formula; symmetry; case; method; remark; polycrystalline P-wave velocity [km/s]; transverse wave speed c_T in a polycrystalline solid [km/s]; θ_D^el [K]; observed
Ag7Mo; I4/mmm; -; r²SCAN; not the ground state; 3.756; 1.754; 225.8; -
Be3CdS4; P-43m; -; PET-OMat-S (machine-learned potential); -; 6.396; 3.487; 449.4; -
MnFeGa; Pnma; -; GGA-PBEsol; -; 5.602; 3.037; 436.0; -
RuVLiSi; F-43m; -; GGA-PBEsol; -; 7.169; 3.978; 573.5; -
VFeCu4; Cmmm; -; GGA-PBEsol; doubtful; 5.488; 2.881; 426.5; -
LiVPtZn; F-43m; -; PET-OMat-S+D3(BJ) (machine-learned potential); -; 5.014; 2.535; 359.8; -
AlGa4Sb2As3; Imm2; -; r²SCAN; -; 4.801; 2.809; 316.3; -
Cu3Ni4LuO12; Im-3; -; SevenNet-0 (machine-learned potential); -; 5.017; 2.261; 356.2; -
Ni2Sc2S7; Fd-3m; -; PET-OMAD-S (machine-learned potential); -; 6.237; 2.909; 379.9; -
Ag7Ir; Fm-3m; same cell size and shape as IrPd7; SevenNet-l3i5 (machine-learned potential); -; 4.535; 1.914; 259.7; -
pyrite-type silicon dioxide; -; -; PET-OMat-S (machine-learned potential); -; 11.54; 6.879; 1156; "SiO2 (amorphous): Debye temperature 499.3 K (298 K, from elastic constants, resonance); SiO2 (amorphous, fused quartz): longitudinal speed of sound 5.96 km/s, transverse speed of sound 3764 m/s"
Ni7Zr4Ge6; Im-3m; -; PET-OMat-S (machine-learned potential); -; 5.395; 2.743; 373.5; -